Calculated properties

[DD-RSH-CAM] monoclinic magnesium zinc oxide MgZn7O8 (space group Cm, #8), neutral O vacancy (site 8 of 8), 32-atom supercell: calculated widest DOS gap near the Fermi level E_F = 3.236 eV, calculated E_LUMO − E_HOMO = 3.236 eV
[DFT (LDA)] CsLiHgSe2 (space group Cmme), Cu substituting for Hg, 1 in 6: calculated widest DOS gap near the Fermi level E_F = 1.752 eV, calculated E_LUMO − E_HOMO = 0.000 eV
[DFT-HSE06] tetragonal AgInS2, Au substitutional on In, site fraction 1/8: calculated widest DOS gap near the Fermi level E_F = 1.085 eV, calculated E_LUMO − E_HOMO = 0.000 eV [measured: undoped AgInS2 (chalcopyrite, I-42d): band gap 1.87 eV (direct)]
[DD-RSH-CAM] monoclinic ZnGa4GeN6 (space group Cm, #8): calculated widest DOS gap near the Fermi level E_F = 3.220 eV, calculated E_LUMO − E_HOMO = 3.220 eV